DFT results

[r2SCAN+rVV10] tungsten at the coincidence interface joining Ru(0001) to a graphene bilayer, one solute atom per 0.82 nm², matched at 13:16 surface cells, rotated by 13.9°, graphene strained by -1% and -1% (remark: the same calculation in r2SCAN missed its lab check; an idealized interface, with no sites tried inside the graphene): Rice-Wang change in the work of separation per solute atom (negative if embrittling) (solute on the Ru fracture surface) = 0.05 eV, change in the work of separation per area (solute on the Ru fracture surface) = 0.01 J/m²
[r²SCAN] Mn segregant at the coincidence interface between Cu(111) and β-Si3N4(0001), 0.50 nm² of interface per solute atom, surface cell ratio 9:1, relative rotation 0°, residual Si3N4 strain -0.3% / -0.3% (remark: this method missed its lab check; an idealized interface, with no sites tried inside the Si3N4; the conductor would break within itself first; the fracture surfaces are metastable): Rice-Wang change in the work of separation per solute atom (negative if embrittling) (solute on the Cu fracture surface) = 0.23 eV, change in the work of separation per area (solute on the Cu fracture surface) = 0.07 J/m²
[r²SCAN] Mo at the Rh Σ3 (112)[1-10] symmetric tilt GB (fcc), 1 solute atom per 0.71 nm² (remark: only its sign was checked against measurements): Rice-Wang change in the work of separation per solute atom (negative if embrittling) (solute left where the cleavage finds it) = 0.19 eV, change in the work of separation per area (solute left where the cleavage finds it) = 0.04 J/m²
[RPBE] Mg at the Σ9 symmetric tilt boundary with GB plane (114) and tilt axis [1-10] in bcc Mo, 1 solute atom per 0.84 nm² (remark: only its sign in r2SCAN was checked against measurements): Rice-Wang change in the work of separation per solute atom (negative if embrittling) (solute at its most stable site on either fracture surface) = -0.82 eV
[GGA-PBEsol] P at the Ru(0001)/β-Si3N4(0001) coincidence interface, 1.58 nm² of interface per solute atom, surface cell ratio 25:3, relative rotation 30°, residual Si3N4 strain 2.6% / 2.6% (remark: the same calculation in r2SCAN missed its lab check; an idealized interface, with no sites tried inside the Si3N4; includes a transfer of charge that parted faces wouldn't have): Rice-Wang change in the work of separation per solute atom (negative if embrittling) (solute on the Si3N4 fracture surface) = 1.54 eV
[GGA-PBEsol] interstitial O at the coincidence interface of Si-terminated NiSi2(111) with Ti-terminated TiN(111), 0.88 nm² of interface per solute atom, surface cell ratio 7:12, relative rotation 10.9°, residual TiN strain -2.8% / -2.8% (remark: the same calculation in r2SCAN missed its lab check; an idealized interface, with no sites tried inside the TiN; the conductor would break within itself first): Rice-Wang change in the work of separation per solute atom (negative if embrittling) (solute on the TiN fracture surface) = -2.53 eV
[r²SCAN] (112)[1-10] symmetric tilt GB of C11b WSi2 with an interstitial C solute, 1 solute atom per 0.82 nm² (remark: not checked against measurements): Rice-Wang change in the work of separation per solute atom (negative if embrittling) (solute at its most stable site on either fracture surface) = -1.21 eV, change in the work of separation per area (solute at its most stable site on either fracture surface) = -0.24 J/m², free-surface segregation energy from an interstitial site in bulk WSi2 (negative if bound) (solute at its most stable site on either fracture surface) = -3.50 eV
[RPBE] B at the symmetric Σ7 [-111] tilt grain boundary on the (321) plane in bcc W, 1 solute atom per 0.94 nm² (remark: only its sign in r2SCAN was checked against measurements): Rice-Wang change in the work of separation per solute atom (negative if embrittling) (solute at its most stable site on either fracture surface) = 0.77 eV
[GGA-PBEsol] Mg solute atom at a CSL interface of Cu(111) and Ru(0001), 0.72 nm² of interface per solute atom, supercell with 13:12 surface cells, rotation angle 16.1°, in-plane strains in Ru of -2.7% and -2.7% (remark: the same calculation in r2SCAN missed its lab check; an idealized interface, with no sites tried inside the Ru; the conductor would break within itself first): Rice-Wang change in the work of separation per solute atom (negative if embrittling) (solute on the Ru fracture surface) = -0.47 eV
[RPBE] interstitial F at the Σ9 (221)[1-10] symmetric tilt grain boundary in fluorite CoSi2, 1 solute atom per 1.27 nm² (remark: not checked against measurements): Rice-Wang change in the work of separation per solute atom (negative if embrittling) (solute at its most stable site on either fracture surface) = -2.88 eV
[RPBE] Si at the Σ5 symmetric tilt grain boundary on the (310) plane with [001] tilt axis in fcc Cu, 1 solute atom per 0.81 nm² (remark: only its sign in r2SCAN was checked against measurements): Rice-Wang change in the work of separation per solute atom (negative if embrittling) (solute left where the cleavage finds it) = 0.11 eV
[RPBE] Si at the Σ13 (31-40)[0001] symmetric tilt grain boundary in hcp Ru, one solute atom per 0.83 nm² (remark: only its sign in r2SCAN was checked against measurements; the host has moments that may be an artifact): Rice-Wang change in the work of separation per solute atom (negative if embrittling) (solute at its most stable site on either fracture surface) = -0.35 eV